Calculated properties

Task: estimate the LDA result for Ra2LuBiO6 (Fm-3m).
Answer: electron effective mass m* 0.26 m_0

Task: estimate the SOGGA result for ordered Cd0.25Zn0.75S0.75Se0.25 (R3m).
Answer: electron effective mass m* 0.14 m_0

Q: What does LDA give for ordered CsNa0.25Li0.75Se (I-42m)?
A: The electron effective mass m* is 0.35 m_0.

Task: estimate the r2SCAN result for ordered Sc2Se0.5S2.5 (Pm) (remark: doubtful).
Answer: electron effective mass m* 0.90 m_0

Task: estimate the r2SCAN result for lithium tetraselenophosphate (Li3PSe4) (P-43m).
Answer: electron effective mass m* 0.72 m_0

Q: What does PBEsol give for TiAuAl (F-43m)?
A: The electron effective mass m* is 0.59 m_0.

Q: What does N12 give for NaPS2 (C2/c)?
A: The electron effective mass m* is 0.53 m_0.

Task: estimate the LDA (VWN) result for CaPbTeBr2 (P2/m).
Answer: electron effective mass m* 0.32 m_0